Simulation summary

Calculations on an O atom (bonded to 2 Ga and 1 Zn; 2.79 Å from the defect) at interstitial H (charge -1; as H on metal; nearest metals Ga at 1.6 Å, Ga at 2.3 Å, In at 2.5 Å, Ga at 3.0 Å and Ga at 3.2 Å) in a-InGaZnO4 cooled at a rate of 270 × 10¹² K/s with HSE06 on r2SCAN geometries (remark: such values missed their lab check; a learned potential made the glass; usually not the lowest form at this charge) yield a ¹⁷O QCC (C_Q) of 5.72 MHz.
With DFT (r2SCAN), we obtain for an O atom (bonded to 1 In and 2 Ga at 1.81 to 2.24 Å) in amorphous InGaO_x (In/Ga = 3/1) (defect-free, quenched sample 2) (remark: such values missed their lab check; a learned potential made the glass) a ¹⁷O QCC (C_Q) of 5.66 MHz and an EFG asymmetry parameter η of 0.23.
Calculations on an O atom (bonded to 1 In, 1 Ga and 1 Zn; 3.00 Å from the defect) at an O vacancy (charge +2; the missing O was bonded to 3 Ga; nearest metals Ga at 2.0 Å, Ga at 2.1 Å, Ga at 2.2 Å, Zn at 2.7 Å and Zn at 3.1 Å) in amorphous indium gallium zinc oxide with an atomic ratio of In:Ga:Zn = 1:2:1 with HSE06 on r2SCAN geometries (remark: such values missed their lab check; a learned potential made the glass) yield a ¹⁷O QCC (C_Q) of 6.00 MHz.
With HSE06 on r2SCAN geometries, we obtain for an O atom (bonded to 1 Ga and 3 Zn; 3.26 Å from the defect) at an O vacancy holding one H (charge +1; as H on metal; the missing O was bonded to 2 Ga and 2 Zn; nearest metals Ga at 1.7 Å, Zn at 2.5 Å, Zn at 2.7 Å, Zn at 3.4 Å and Ga at 3.6 Å) in amorphous GaZnO_x (Ga/Zn = 1/2) (remark: such values missed their lab check; a learned potential made the glass; includes a lasting rearrangement of the glass) a ¹⁷O QCC (C_Q) of 3.01 MHz.
Calculations on an O atom (bonded to 1 Ga and 3 Zn; 3.57 Å from the defect) at interstitial H (charge -1; as H on metal; nearest metals Zn at 1.6 Å, Zn at 1.9 Å, Zn at 2.6 Å, Zn at 2.8 Å and Zn at 2.9 Å) in amorphous indium gallium zinc oxide with an atomic ratio of In:Ga:Zn = 1:1:4 with HSE06 on r2SCAN geometries (remark: such values missed their lab check; a learned potential made the glass; usually not the lowest form at this charge; includes a lasting rearrangement of the glass; the sign means little, as η is near 1) yield a ¹⁷O QCC (C_Q) of -1.95 MHz.
Calculations on an O atom (bonded to 2 In, 1 Ga and 1 Zn; 3.25 Å from the defect) at an O vacancy holding one H (charge -1; as H on metal; the missing O was bonded to 3 In and 1 Zn; nearest metals Ga at 1.6 Å, In at 1.7 Å, In at 2.4 Å, Zn at 3.0 Å and In at 3.6 Å) in amorphous indium gallium zinc oxide with an atomic ratio of In:Ga:Zn = 2:1:1 with DFT (r2SCAN) (remark: such values missed their lab check; a learned potential made the glass; metals trap two of the electrons, and in HSE06 such forms are almost never as stable as charge +1) yield a ¹⁷O QCC (C_Q) of -3.71 MHz and an EFG asymmetry parameter η of 0.74.
With LAK on r2SCAN geometries, we obtain for an O atom (bonded to 4 In; 2.52 Å from the defect) at an O vacancy holding two H (charge 0; as two H on metals; the missing O was bonded to 3 In; nearest metals In at 2.0 Å, In at 2.1 Å, In at 2.3 Å, In at 2.8 Å and In at 3.3 Å) in amorphous In-Zn oxide (In:Zn = 5:1) (remark: such values missed their lab check; a learned potential made the glass) a ¹⁷O QCC (C_Q) of 1.80 MHz.
Calculations on an O atom (bonded to 2 In and 1 Ga; to 3 In and 1 Ga without the defect; 3.76 Å from the defect) at interstitial H (charge +1; as a hydroxyl; nearest metals Ga at 2.4 Å, In at 2.7 Å, Ga at 2.8 Å, In at 2.9 Å and In at 3.1 Å) in amorphous InGaO_x (In/Ga = 1/1) with DFT (r2SCAN) (remark: such values missed their lab check; a learned potential made the glass; includes a lasting rearrangement of the glass) yield a ¹⁷O QCC (C_Q) of -3.01 MHz and an EFG asymmetry parameter η of 0.74.
With HSE06 on r2SCAN geometries, we obtain for an O atom (bonded to 1 In, 1 Ga and 2 Zn at 1.84 to 2.15 Å) in amorphous indium gallium zinc oxide with an atomic ratio of In:Ga:Zn = 3:1:1 (defect-free, quenched sample 2) (remark: such values missed their lab check; a learned potential made the glass; the sign means little, as η is near 1) a ¹⁷O QCC (C_Q) of -2.62 MHz.
Calculations on an O atom (bonded to 2 In and 2 Zn at 2.01 to 2.15 Å) in amorphous In-Ga-Zn oxide (In:Ga:Zn = 5:1:3) (defect-free, quenched sample 3) with LAK on r2SCAN geometries (remark: such values missed their lab check; a learned potential made the glass) yield a ¹⁷O QCC (C_Q) of -2.25 MHz.